First-principles data

We ran derived from r2SCAN and from the RPA on formation and cohesion (on r2SCAN's orbitals) on CsAg [I4<sub>1</sub>md] and found that its absolute difference between the RPA and DFT formation energies is 0.08 eV/atom.
When CuScSiS<sub>4</sub> [I-4] is calculated with DFT-r2SCAN, the K<sub>0</sub> is 45 GPa.
We ran DFT-r2SCAN on LaMo<sub>3</sub>N<sub>5</sub> [P1] and found that its V/N is 12.4 Å^3/atom.
We ran r2SCAN+rVV10 on CuMgMnPtSe<sub>4</sub> [P3m1] and found that its formation energy is -0.73 eV/atom.
We ran DFT-PBEsol on In<sub>7</sub>Ge<sub>3</sub> [P-3m1] and found that its net magnetization is 0.00 μ_B/atom.
When Li<sub>4</sub>Ga<sub>3</sub>AlGe<sub>4</sub> [P6<sub>3</sub>mc] is calculated with DFT-r2SCAN, the V/N is 17.2 Å^3/atom.
When Y3GaO6 [Pm] (no spin) is calculated with r2SCAN+U, the formation energy is -3.46 eV/atom.
We ran r2SCAN+rVV10 on BaMgSn<sub>2</sub>Se<sub>6</sub> [P2<sub>1</sub>2<sub>1</sub>2<sub>1</sub>] and found that its net magnetization is 0.00 μ_B/atom.
We ran r2SCAN+rVV10 on Hf<sub>3</sub>MoAs<sub>6</sub> [Pmc2<sub>1</sub>] (remark: the magnetic order is undecided) and found that its max. atomic moment is 0.25 Bohr magnetons, its saturation magnetisation μ_0M_s is 0.00 T, its magnitude of the spin polarisation P at the Fermi energy is 0.00 % and its energetic preference for ferromagnetism over the lowest-lying alternative ordering is -1 meV per magnetic atom.
When BaCl<sub>2</sub> (barium chloride) [R-3m] is calculated with r2SCAN+rVV10, the formation energy is -2.83 eV/atom. Experiment gives BaCl2 (Pnma) a formation enthalpy of -205.6 kcal/mol (298 K).
When Na2GaMoO4 [R-3m] is calculated with r2SCAN+U, the density is 5.26 g cm⁻³ and the decomposition energy ΔE<sub>d</sub> (compound minus competing phases) is 25 meV per atom.
We ran DFT-HSE06 on Ca<sub>3</sub>LaSb<sub>3</sub> [R3c] and found that its calculated smallest direct gap is 1.08 eV and its calculated SOC-corrected band gap is 0.41 eV.
When Cs<sub>2</sub>HgSn [Cmcm] is calculated with DFT-r2SCAN, the net magnetization is 0.00 μ_B/atom.
When SrV<sub>3</sub>In<sub>5</sub> [Ibca] is calculated with DFT-r2SCAN, the net magnetization is 0.02 μ_B/atom.
We ran r2SCAN+U on Ca<sub>2</sub>TiF<sub>6</sub> [P-31m] and found that its density is 3.12 g cm⁻³ and its decomposition energy ΔE<sub>d</sub> (compound minus competing phases) is 143 meV per atom.
When Y6Co13Cu5 [R-3m] is calculated with DFT-r2SCAN (remark: the magnetic order is undecided), the net magnetization is 0.65 μ_B/atom.
When Y<sub>2</sub>CoN<sub>2</sub> [I4/mmm] is calculated with DFT-PBEsol, the max. atomic moment is 1.10 Bohr magnetons, the saturation magnetisation μ_0M_s is 0.19 T, the magnitude of the spin polarisation P at the Fermi energy is 82 % and the energetic preference for ferromagnetism over the lowest-lying alternative ordering is 32 meV per magnetic atom.
When Na2S5 [Pnma] is calculated with DFT-HSE06, the net magnetization is 0.00 μ_B/atom.
When SrZr2VN5 [P21/c] is calculated with r2SCAN+rVV10, the formation energy is -1.63 eV/atom.
When the (0 0 1) surface of LiHg<sub>2</sub>InS<sub>4</sub> [I-42m] is calculated with r2SCAN+rVV10, the E<sub>vac</sub> − E<sub>VBM</sub> is 6.17 eV.
We ran DFT-r2SCAN on Au<sub>2</sub>HfO<sub>5</sub> [I4<sub>1</sub>/amd] and found that its V/N is 12.0 Å^3/atom.
We ran DFT-r2SCAN on TiMo<sub>2</sub>N<sub>4</sub> [Cm] and found that its shear elastic modulus is 175 GPa and its Young's modulus is 429 GPa.
When GeSi2Te5 [C2/m] is calculated with r2SCAN+rVV10, the net magnetization is 0.00 μ_B/atom.
We ran DFT-r2SCAN on Ti<sub>3</sub>N<sub>2</sub> [C2/m] (nonmagnetic calculation) and found that its formation energy is -1.64 eV/atom.